Simulation summary

Calculations on BaAg3Al [Cmcm] with DFT (r2SCAN) yield an elastic stiffness constant C11 of 74.5 GPa, an elastic stiffness constant C12 of 47.7 GPa, an elastic stiffness constant C13 of 40.2 GPa, an elastic stiffness constant C22 of 83.0 GPa, an elastic stiffness constant C23 of 33.4 GPa and an elastic stiffness constant C33 of 74.3 GPa. Calculations on La4IrIn2 [C2/m, #12] with DFT (r2SCAN) yield an elastic stiffness constant C46 of -0.2 GPa.